Computed values

When a single Ar atom inserted into amorphous Ti₃₅Al₁₅N₅₀ (in one cell, at the most stable site, with nearby atoms N 2.80, Al 2.87, N 3.03, N 3.04, Al 3.06, N 3.09, Al 3.11, Ti 3.14, N 3.15, N 3.17, Ti 3.32, Ti 3.43, Ti 3.74, Ti 4.02 Å away, without zero-point energy) is calculated with PBEsol on rescaled r2SCAN geometries (remark: not checked against measurements; a site's energy may be too low, if the glass itself settled; a cell of the glass isn't fully settled; a most stable site has a host atom moved to another place, and a lower one may have been missed; a learned potential made the glass), the E_sol per atom at the most stable site, Ar gas reference is 0.93 eV. We ran RPBE on rescaled r2SCAN geometries on a single H atom inserted into amorphous Ru₃₇Ta₃₇N₂₆ (no ZPVE, mean of per-cell values) (remark: not checked against measurements; a learned potential made the glass) and found that its solution energy per atom at the most stable site relative to H₂ gas is -0.14 eV.